| crystal | symmetry | case | method | result |
|---|---|---|---|---|
| InScLa2N | P4/mmm, no. 123 | - | r²SCAN | elastic stiffness constant C33 133.0 GPa; elastic stiffness constant C44 58.15 GPa; isotropic Poisson ratio (VRH) 0.259; isotropic aggregate VP 4.702 km s⁻¹; transverse wave speed cT in a polycrystalline solid 2.680 km s⁻¹; Debye temperature from elastic constants 306.4 K |
| Ru8Mo | I4/mmm, no. 139 | - | r²SCAN | elastic stiffness constant C33 473.2 GPa; elastic stiffness constant C44 236.3 GPa; isotropic Poisson ratio (VRH) 0.274; isotropic aggregate VP 6.773 km s⁻¹; transverse wave speed cT in a polycrystalline solid 3.781 km s⁻¹; Debye temperature from elastic constants 522.8 K |
| Mg4Sb2N | I4/mmm, no. 139 | same cell size and shape as Mg4Bi2N | r²SCAN | elastic stiffness constant C33 87.68 GPa; elastic stiffness constant C44 17.16 GPa; isotropic Poisson ratio (VRH) 0.313; isotropic aggregate VP 4.515 km s⁻¹; transverse wave speed cT in a polycrystalline solid 2.356 km s⁻¹; Debye temperature from elastic constants 288.0 K |
| LiSr2AuO4 | P4/mmm | - | vdW-DF-C09 | elastic stiffness constant C33 171.7 GPa; elastic stiffness constant C44 45.65 GPa; isotropic Poisson ratio (VRH) 0.262; isotropic aggregate VP 5.121 km s⁻¹; transverse wave speed cT in a polycrystalline solid 2.909 km s⁻¹; Debye temperature from elastic constants 401.0 K |
| Mg3BN3 | P4/mmm, no. 123 | - | PBEsol | elastic stiffness constant C33 271.3 GPa; elastic stiffness constant C44 21.07 GPa; isotropic Poisson ratio (VRH) 0.313; isotropic aggregate VP 8.232 km s⁻¹; transverse wave speed cT in a polycrystalline solid 4.297 km s⁻¹; Debye temperature from elastic constants 650.7 K |
| AlAg2AuSc4 | R-3m, no. 166 | - | PBEsol | elastic stiffness constant C33 174.7 GPa; elastic stiffness constant C44 32.44 GPa; isotropic Poisson ratio (VRH) 0.335; isotropic aggregate VP 4.612 km s⁻¹; transverse wave speed cT in a polycrystalline solid 2.299 km s⁻¹; Debye temperature from elastic constants 286.9 K |
| Ti4V2C3N3 | P3m1, no. 156 | - | PBEsol | elastic stiffness constant C33 711.3 GPa; elastic stiffness constant C44 59.96 GPa; isotropic Poisson ratio (VRH) 0.306; isotropic aggregate VP 8.958 km s⁻¹; transverse wave speed cT in a polycrystalline solid 4.736 km s⁻¹; Debye temperature from elastic constants 743.4 K |
| Al4NiPtRu2 | P4mm, no. 99 | - | HSE06 | elastic stiffness constant C33 384.9 GPa; elastic stiffness constant C44 105.0 GPa; isotropic Poisson ratio (VRH) 0.281; isotropic aggregate VP 6.177 km s⁻¹; transverse wave speed cT in a polycrystalline solid 3.410 km s⁻¹; Debye temperature from elastic constants 479.8 K |
| BaMgAu | P4/nmm | - | r²SCAN | elastic stiffness constant C33 11.14 GPa; elastic stiffness constant C44 13.61 GPa; isotropic Poisson ratio (VRH) 0.269; isotropic aggregate VP 2.145 km s⁻¹; transverse wave speed cT in a polycrystalline solid 1.206 km s⁻¹; Debye temperature from elastic constants 127.8 K |
| Al2GaAs3 | P3m1, no. 156 | - | PBEsol | elastic stiffness constant C33 149.6 GPa; elastic stiffness constant C44 31.66 GPa; isotropic Poisson ratio (VRH) 0.270; empirically predicted hardness HV 5.897 GPa; isotropic aggregate VP 5.435 km s⁻¹; transverse wave speed cT in a polycrystalline solid 3.051 km s⁻¹ |
| GaAgSe2 | P42/m, no. 84 | same cell size and shape as AgAlSe2 | PBEsol | elastic stiffness constant C33 42.15 GPa; elastic stiffness constant C44 0.66 GPa; isotropic Poisson ratio (VRH) 0.367 |
| Hf3ZrO2Te2 | P3m1 | - | r²SCAN | elastic stiffness constant C33 249.2 GPa; elastic stiffness constant C44 39.07 GPa; isotropic Poisson ratio (VRH) 0.360; isotropic aggregate VP 4.080 km s⁻¹; transverse wave speed cT in a polycrystalline solid 1.909 km s⁻¹; Debye temperature from elastic constants 245.7 K |